TiNbAu(100) in P4/nmm, 8.3 Å film / r2SCAN+SOC (remark: doubtful: it includes the strain energy of another functional's geometry) / surface formation energy: 2.15 J m-2
Al5PSb2As2 in Cm / PBEsol / average electron effective mass: 0.34 m_e
ZrSn3O8 in Immm / r2SCAN / heat of formation: -2.34 eV atom⁻¹
CaMnRuSi2(100) in I-4m2, 6.0 Å film / HSE06 / work function Φ: 3.99 eV
BaLaTe2 in P4/mmm, neutral Ba on the La site (Ba(La)), 32-atom cell / r2SCAN / mean outward NN displacement Δr around the defect: 0.108 angstrom / maximum atomic displacement in the host lattice: 0.121 angstrom
Ba5ZnIn2, film, in (010) orientation,, about 7 Å thick (on the ordered crystal's own axes) / PBEsol / DOS within ~0.2 eV of E_F: 0.859 states/eV per atom
Ba3Ca(110) in P4/mmm, 10.1 Å film / optB88-vdW / DOS within ~0.2 eV of E_F: 1.521 states/eV per atom
Ti4NbC4 in I4/m / r2SCAN / cell parameter a: 6.933 angstrom / length of lattice vector c: 4.302 angstrom
chalcopyrite CdSnAs2, substitutional Au impurity at the Sn site (Au(Sn)), 1 in 8 / r2SCAN / cell parameter a: 6.130 angstrom / length of lattice vector c: 11.94 angstrom / average of the 4 shortest interatomic distances from the doping site: 2.507 angstrom / relative change in volume per atom: -1.260 %
Mg6Sn5Bi(001) in Immm, 7.2 Å film / HSE06 (remark: doubtful) / DOS within ~0.2 eV of E_F: 0.366 states/eV per atom
Lu2V3O8 in C2/m / SevenNet-0 (machine-learned potential) / atomic volume: 12.1 Å^3/atom
TaPd(110) in P4/mmm, 7.9 Å film / r2SCAN+SOC / surface formation energy: 2.57 J m-2
TiPt4S3Se7 in Cm, substitutional Sb impurity at the Se site (Sb(Se)) (site 5 of 7), 7.14% Sb / r2SCAN+D3(BJ) / DOS within ~0.4 eV of E_F: 0.167 states/eV per atom
Sc2InAlC in P4/mmm / PBEsol / heat of formation: -0.54 eV atom⁻¹
K2Ag2GeSe4(001) in Fddd, 10.7 Å film / HSE06 / E_vac − E_VBM: 5.37 eV
La2FeGe4 in Amm2, neutral vacant Ge site (Va(Ge)) (site 4 of 4), 35-atom cell / GAM / DOS within ~0.4 eV of E_F: 0.699 states/eV per atom / electron spin polarization in an energy window around E_F: -19.72 % / net magnetic moment of the simulation cell (spin only): 10.7 μ_B / maximum local spin moment: 2.353 μ_B